Simulation summary

| compound | symmetry | case | functional | remark | result |
|---|---|---|---|---|---|
| sillimanite (Al2SiO5) | - | Ag(Al) defect (4-fold site), 1-in-16 replacement | HSE06 | - | cell parameter a 7.622 Å; b 5.772 Å; lattice constant c 7.607 Å; doped-site bond distance d_avg, averaged over the 4 nearest neighbours 2.042 Å; change in average atomic volume 0.690 % |
| tetragonal lithium copper silver chloride LiCu2AgCl4 | I-4, tetragonal | - | HSE06 | - | average electron effective mass 0.38 m₀ |
| (11-20)-oriented trigonal Cd2HgSSe2 surface | P3m1, trigonal | 10.6 Å thick | LDA | - | calculated lowest direct bandgap 0.910 eV |
| ZrTi5N6 | P4/mmm | neutral N vacancy (site 2 of 4), 48-atom cell, from the pure elements | PBEsol | - | defect formation enthalpy ΔHf 2.99 eV |
| cubic double perovskite Sr2AlTaO6 | - | Rb(Sr) defect, 1-in-8 replacement | PBEsol | - | energy of substitution 4.86 eV |
| tetragonal silver copper phosphide AgCu5P | P4/mmm, tetragonal | Te(P) defect, 1-in-4 replacement | r²SCAN+D3(BJ)-ATM | - | electronic density of states near the Fermi level (within about 0.4 eV) 0.319 states/eV per atom |
| MgCdS2 | Pmmn | As substituting for S (next to 4 Cd and 2 Mg), 1 in 16 | HSE06 | - | calculated widest gap in the density of states around EF 1.543 eV; calculated energy gap between occupied and unoccupied states 0.000 eV |
| rhombohedral hafnium titanium telluride Hf2TiTe6 | R-3, rhombohedral | two-dimensional crystal, 1 monolayer | r²SCAN+D3(BJ) | doubtful | vacuum work function 4.84 eV |
| (110)-oriented cubic rubidium lithium aluminum hydride Rb2LiAlH6 surface | Fm-3m, cubic | 8.4 Å thick | LDA | - | conduction band minimum below the vacuum level 2.37 eV |
| hexagonal MgB2 | - | Cu(Mg) defect, with 6.25% copper | optB88-vdW | - | electronic density of states near the Fermi level (within about 0.4 eV) 0.229 states/eV per atom |
| GeBi4Te7 | P-3m1 | Br substituting for Te (site 3 of 4), 1 in 21 | MACE-MPA-0 (machine-learned potential) | doubtful: it includes the strain energy of another functional's geometry | energy of substitution -0.59 eV |
| (010)-oriented orthorhombic sodium oxide NaO surface | Immm, orthorhombic | 14.5 Å thick | HSE06 | - | ionisation energy 4.75 eV |